According to r2SCAN, the neutral Sn_Cu defect in PdCuSn2 [P-3m1] (36 atoms per supercell) has an average outward movement of the atoms coordinating the defect site of 0.153 Å and a maximum atomic displacement in the host lattice of 0.203 Å.